{"compound": "monoclinic FeIn2Te4", "space_group": "Cm", "method": "r2SCAN+rVV10", "rigidity modulus [GPa]": 13, "elastic modulus [GPa]": 35}
{"compound": "rhombohedral ZnSnAs2", "space_group": "R3m", "observed": "ZnSnAs2 (I-42d): Young's modulus 98 GPa", "method": "r2SCAN+rVV10", "rigidity modulus [GPa]": 33, "elastic modulus [GPa]": 83}
{"compound": "orthorhombic Mn4Ir2PtGa", "space_group": "Imm2", "method": "DFT-r2SCAN", "rigidity modulus [GPa]": 72, "elastic modulus [GPa]": 188}
{"compound": "Ba3Mn4Zn4As4Te5", "space_group": "P-4m2", "method": "r2SCAN+rVV10", "rigidity modulus [GPa]": 26, "elastic modulus [GPa]": 67}